DFT results

rhombohedral AgYSe2 (R-3m) by rVV10 → formation energy -1.17 eV per atom
rhombohedral AlCu4Co2 (R3m) by GGA-PBEsol → formation energy 0.01 eV per atom
tetragonal ordered HgSe0.5S0.5 (P-4m2) by rSCAN → formation energy -0.28 eV per atom
tetragonal Ga3ZnLa (I-4m2) by LDA (remark: doubtful: it includes the strain energy of another functional's geometry) → formation energy -0.54 eV per atom
tetragonal SrLi2GeSe4 (I-42m) by r²SCAN → formation energy -1.30 eV per atom
orthorhombic Ir2FeMo (Pmmm) by SevenNet-0 (machine-learned potential) (remark: not the ground state) → formation energy -0.26 eV per atom
W3VSi8 (Cmmm) by rev-vdW-DF2 (remark: doubtful: it includes the strain energy of another functional's geometry) → formation energy -0.31 eV per atom
cubic CoVSi (F-43m) by r²SCAN → formation energy -0.55 eV per atom
Fe7Pt2Pd5 (P4/mmm) by GGA-PBEsol → formation energy -0.08 eV per atom
La3V2O7 (I4/mmm) by GGA-PBEsol (remark: not the ground state; doubtful) → formation energy -2.99 eV per atom
monoclinic InIrY (C2/m) by HSE → formation energy -0.72 eV per atom
Ru4FeAl3 (P4/mmm) by r²SCAN → formation energy -0.56 eV per atom
Zr3TiSb2As2 (P-6m2) by SevenNet-0 (machine-learned potential) → formation energy -0.89 eV per atom
trigonal W2SnO8 (P-3m1) by r2SCAN+rVV10 (remark: doubtful: it includes the strain energy of another functional's geometry) → formation energy -2.10 eV per atom
orthorhombic Rh3V2 (Immm) by vdW-DF (remark: doubtful: it includes the strain energy of another functional's geometry) → formation energy -0.30 eV per atom
trigonal Ga3As2Sb (P-3m1) by GGA-PBEsol → formation energy -0.04 eV per atom